DFT results

- aluminum nitride, pair made of a carbon substitutional on nitrogen and a scandium substitutional on aluminum, charge 0, spin 1/2, about C3v symmetry, nucleus: Sc with 3 N at 2.04 to 2.05 Å and 1 C at 2.12 Å, part of the defect, 2.12 Å from the atom with the most spin: r²SCAN on HSE06 geometries (remark: transition-metal guests' couplings missed their lab check) scandium-45 isotropic hyperfine constant 322 MHz, ⁴⁵Sc dipolar hyperfine coupling constant T (A∥ = a_iso + 2T) 32.1 MHz
- magnesia, pair made of a scandium substitutional on magnesium and a titanium substitutional on magnesium, charge 0, spin 3/2, about C2v symmetry, nucleus: Sc with 6 O at 2.12 to 2.22 Å, part of the defect, 2.71 Å from the atom with the most spin: HSE (remark: transition-metal guests' couplings missed their lab check; the orbital term is left out, and may be large) scandium-45 isotropic hyperfine constant -5.69 MHz, ⁴⁵Sc dipolar hyperfine coupling constant T (A∥ = a_iso + 2T) 6.08 MHz
- gallium(III) nitride, pair made of an iron substitutional on gallium and a scandium substitutional on gallium, charge 0, spin 5/2, about C1 symmetry, nucleus: Sc with 4 N at 2.05 to 2.07 Å, part of the defect, 3.21 Å from the atom with the most spin: HSE (remark: transition-metal guests' couplings missed their lab check) scandium-45 isotropic hyperfine constant 3.81 MHz, ⁴⁵Sc dipolar hyperfine coupling constant T (A∥ = a_iso + 2T) -0.52 MHz
- HfZrO4 (space group Pc), N on O's site next to Sc on Hf's site, polar orthorhombic phase, Hf and Zr in alternate (001) planes, charge +1, spin 1/2, on the O site with 2 Hf and 1 Zr at a mean 2.11 Å, about C1 symmetry, nucleus: Sc with 6 O at 2.00 to 2.27 Å and 1 N at 2.08 Å, part of the defect, 2.08 Å from the atom with the most spin: HSE (remark: transition-metal guests' couplings missed their lab check) scandium-45 isotropic hyperfine constant -8.69 MHz, ⁴⁵Sc dipolar hyperfine coupling constant T (A∥ = a_iso + 2T) 3.18 MHz